the reaction HCOOH* → HCOO* + H* on Ru(10-15) precovered with 0.6 cymene per nm² (1.69 nm² cell, cymene: p-cymene) was studied in optB88-vdW//rev-vdW-DF2 (remark: the same calculation in rev-vdW-DF2 missed its lab check on clean surfaces' barriers; the search may have missed a lower arrangement of the layer; any barrier to entering the layer is left out), where its transition-state energy referenced to the vapor-phase reactant equals -0.77 eV.